DFT results

Calculations on the band of the Hf-O stretch of O bonded to Hf and Y (one mode per cell) at the reacting site after the step Y-O-H* + HfCl4 → Y-O-HfCl3* + HCl (earlier: YCp3 binds at O-H and loses Cp as CpH, then H2O replaces the grafted group's Cp with OH, releasing CpH (twice)) on (101)-oriented alpha-cristobalite SiO₂ with 4.9 Q3 Si-OH surface sites per nm² (cell area 1.6 nm²) with r2SCAN+rVV10 (remark: not checked against measurements; one OH had gained or lost an atom beforehand, which the equation doesn't show; the product may have lower forms) yield an infrared intensity (per cell, field normal to the surface) of 110 km/mol.